First-principles data

| Formula | Space group | Case | Functional | Remark | Result |
|---|---|---|---|---|---|
| Sc₃Zr | P6₃/mmc | (0001) surface plane, 5.1-Å-thick slab | PBEsol | - | surface energy σ 1.34 J/m^2 |
| RhPtPd₂Ga₂ | Pmc2₁ | (110) surface plane, 10.8-Å-thick slab | PBEsol | - | electronic density of states near the Fermi level (within about 0.2 eV) 0.560 states/eV per atom |
| La₂Ir₄CuP₃ | P4̄m2 | Ca_La center, 1 of 6 replaced | rev-vdW-DF2 | - | electronic density of states near the Fermi level (within about 0.4 eV) 0.385 states/eV per atom |
| SbSeCl | - | two-dimensional crystal | HSE06 | doubtful | ionization potential (IP) 6.34 eV |
| VO | R3̄m | (112̄0) surface plane, 6.6-Å-thick slab | r²SCAN | - | average nearest-neighbor distance ⟨d_NN⟩ 2.080 Å; film thickness t from the outermost nuclear positions 6.350 Å; minimum interatomic distance 2.039 Å |
| VCo5 | Cmmm | - | MACE-MPA-0 (machine-learned potential) | - | bulk modulus 215 GPa |
| HfTe | P4/nmm | two-dimensional crystal, layer count 3 | HSE06+D3(BJ) | - | calculated VBM–CBM gap 0.00 eV |
| ordered HgS₀.₂₅Te₀.₇₅ | P4̄m2 | Ag_Hg center (next to 4 Te), 1 of 16 replaced | Hartree-Fock | doubtful | total magnetic moment per cell 1 Bohr magnetons |